Formula  Space group  Case  Functional  Remark  Result
Fe₁.₅Ta₀.₅B  I4/mcm  random mixed crystal  r2SCAN  -  volume 10 Å³/atom
ordered AlSb₀.₅As₀.₅  P4̄m2  (001) face, outermost layer a half-occupied layer of Al, subsurface As, from the bulk band edges  r²SCAN+rVV10  -  ionization energy 5.3 eV
ZnMg₆CuO₈  P4/mmm  (100) face, outermost layer CuMg₂ZnO₄, subsurface Mg₄O₄ and, on the other side, outermost layer Mg₄O₄, subsurface CuMg₂ZnO₄  r2SCAN  -  mean surface energy 0.98 J/m²; mean tensile surface stress averaged over directions 4.1 N/m
Ho₀.₂₅Ta₀.₇₅B₂  P6/mmm  random mixed crystal  r2SCAN  -  formation energy -0.7 eV/atom
RbAgSe4  P212121  Rb vacancy, in the growth that favours it most  r²SCAN+rVV10 with HSE06 band edges  further charges may be stable  formation energy with Fermi level in mid gap 0.61 eV
Sr₅Ge₂N₆  C2/c  Al_Ge defect  r²SCAN with HSE06 band edges  -  unpaired electrons (charge +2) 1; unpaired electrons (charge +1) 0.00; unpaired electrons (charge 0) 1; unpaired electrons (charge -1) 0.00
Zn₁₇La₂  R3̄m  (011̄2) face, outermost layer a half-occupied layer of Zn, subsurface La  r2SCAN  -  outer atoms move out from slab middle (Zn) -0.17 Å
lime (CaO)  -  N_O defect  HSE06  -  transition level above valence band (+1/0) 1.00 eV; transition level below conduction band (+1/0) 4.31 eV; transition level above valence band (0/-1) 2.48 eV; transition level below conduction band (0/-1) 2.83 eV